First-principles data

Task: estimate the RPBE//rev-vdW-DF2 result for the reaction COH* → OH* + C* on Ni/Si-terminated NiSi(010) (axes b < a < c).
Answer: activation barrier from the adsorbed reactant 0.62 eV

Q: What does RPBE//rev-vdW-DF2 give for CH3CH(CH3)NCHCH3* → CH3CH(CH3)NCCH3* + H* on the Al-terminated θ-CuAl2(001) surface (remark: not checked against measurements)?
A: The reaction energy (each species adsorbed separately) is 0.62 eV.